| Compound | Symmetry | Case | Theory | Remark | Result |
|---|---|---|---|---|---|
| PtPdGe2 (platinum palladium germanide) | Pmc2_1, no. 26 | - | PET-OMat-S (machine-learned potential) | - | bulk modulus B 132 GPa |
| Sc2AlInN4 | Pmm2 | - | LDA | - | cell parameter a 3.115 angstrom; cell parameter along the b axis 4.436 angstrom; cell parameter along the c axis 6.174 angstrom |
| WNb3 | Pmmm | under -0.8% of biaxial strain in the (100) plane ({110} on the underlying cubic axes) | GGA-PBEsol | - | near-Fermi-level density of states (DOS, window half-width ≈ 0.4 eV) 1.001 states/eV per atom |
| ZnGeO3 ilmenite | - | neutral antisite Zn on the Ge sublattice, 40 atoms per supercell | GGA-PBE | doubtful | cell spin magnetic moment 2 μB |
| MoW3Se2Te6 | - | two-dimensional structure | r²SCAN | doubtful: it includes the strain energy of another functional's geometry | formation enthalpy -0.20 eV/atom |
| Cd3F2Br4 | I4/mmm, no. 139 | - | GGA-PBE | - | V/N 31.3 Å³/atom |
| LiO4I | I41/a | sheet, 5 layers | PBEsol+D3 | - | E_vac − E_CBM 6.83 eV |
| CdZnS2 | P3m1 | (11-20) surface, 7.9 Å film | LDA | doubtful: it includes the strain energy of another functional's geometry | E_surf 0.47 J/m2 |